{"formula": "CaBeTe2", "sg": "I-42d, tetragonal", "xc": "DFT (r2SCAN)", "density [g/cm³]": 4.37, "energy above competing phases [meV/atom]": 196, "cohesive energy [eV/atom]": 3.60}